Computed values

Task: estimate the optB88-vdW//rev-vdW-DF2 result for the reaction CHCHCHCHCHCHO* + O* → CHCHCCHCHCHO* + OH* on Rh(100) (remark: not checked against measurements).
Answer: ΔE_rxn (species adsorbed separately) -0.09 eV

Q: What does rev-vdW-DF2//r2SCAN+rVV10 give for the etch step (*Si)2(*SiH)SiH + Br(g) → (*Si)2(*SiH)Si• + HBr(g) (Br• taking H) on H-Si(100) surface (2×1, 1 H on each dimer atom) (1.18 nm² cell) (remark: not checked against measurements; without the halogen atom's spin-orbit coupling)?
A: The energy of the separated products relative to the separated reactants is -0.52 eV.